## orthorhombic MnAl2Ge (Cmcm, No. 63), (001) slab, 15.7 Å thick film
HSE06 results
computed VBM–CBM gap: 0.00 eV

## tetragonal BaY4In5 (P4/mmm, No. 123), (110) slab, 10.7 Å thick film
r2SCAN results
vacuum work function: 3.31 eV

## orthorhombic CsPS3 (Immm, No. 71), As substitutional on S (5-fold site), 1 in every 18 substituted
r2SCAN results
net spin magnetic moment per cell: 1 μ_B
highest spin moment of any atom: 0.333 μ_B

## orthorhombic HfZr2N (Cmc21, No. 36)
r2SCAN results
D(E) averaged from about 0.4 eV below to about 0.4 eV above E_F: 0.605 states/eV per atom

## tetragonal Hf4RuZn3 (P4/mmm, No. 123), (110) slab, 6.9 Å thick film
PET-OMAD-S (machine-learned potential) results
surface energy per unit area: 1.86 J/m2

## tetragonal Ti5Ru4Ga (P4/mmm, No. 123), Al substitutional on Ga, 1 in every 4 substituted
PET-MAD-S 1.6 (machine-learned potential) results
energy of substitution: -0.07 eV

## Ge2PtS2Te2, neutral Ge-on-Pt antisite defect in a sheet, supercell of 35 atoms
PBEsol results
CBM depth below vacuum: 5.07 eV

## monoclinic Ga2Al2B2As5P (C2, No. 5)
PET-OMAD-S (machine-learned potential) results
longitudinal sound velocity v_l (polycrystalline): 5.758 km/s
transverse sound velocity v_t of the polycrystalline aggregate: 3.276 km/s
θ_D^el: 406.1 K